compound; symmetry; functional; enthalpy of mixing ΔH_mix from the Pnma end members SbSeI and SbSI [meV per atom]
Sb4Se3SI4; Pm; PBE+D3; 1.775